Computed values

When the barium yttrium iron oxide Ba3YFe2O9 [P3m1, No. 156] is calculated with r²SCAN+U, the mean Ba Bader volume is 22.6 Å^3, the mean Y Bader volume is 11.7 Å^3, the mean Fe Bader volume is 6.5 Å^3 and the mean O Bader volume is 13.2 Å^3.

We ran r²SCAN+rVV10 on the cesium plutonium sulfide Cs3PuS3 [P-1, No. 2] and found that its mean Cs Bader volume is 41.2 Å^3, its mean Pu Bader volume is 25.9 Å^3 and its mean S Bader volume is 41.9 Å^3.

When the titanium molybdenum carbide Ti2Mo2C3 [C2/m, No. 12] is calculated with r²SCAN, the mean Ti Bader volume is 8.5 Å^3, the mean Mo Bader volume is 14.7 Å^3 and the mean C Bader volume is 10.9 Å^3.

When AmPd2 [Fd-3m] is calculated with r²SCAN, the mean Am Bader volume is 20.7 Å^3 and the mean Pd Bader volume is 18.6 Å^3.

We ran r²SCAN on intermetallic ZrRh3In2 [Cmmm, No. 65] and found that its mean Zr Bader volume is 12.6 Å^3, its mean Rh Bader volume is 19.0 Å^3 and its mean In Bader volume is 15.7 Å^3.

When intermetallic Ca8NiPd2 [Cm, No. 8] is calculated with r²SCAN, the mean Ca Bader volume is 21.4 Å^3, the mean Ni Bader volume is 52.6 Å^3 and the mean Pd Bader volume is 56.8 Å^3.

When Gd2Tl [P63/mmc] is calculated with r²SCAN, the mean Gd Bader volume is 23.4 Å^3 and the mean Tl Bader volume is 40.3 Å^3.

We ran r²SCAN on La6CN2F3 [C2/m] and found that its mean La Bader volume is 22.7 Å^3, its mean C Bader volume is 17.9 Å^3, its mean N Bader volume is 15.0 Å^3 and its mean F Bader volume is 13.5 Å^3.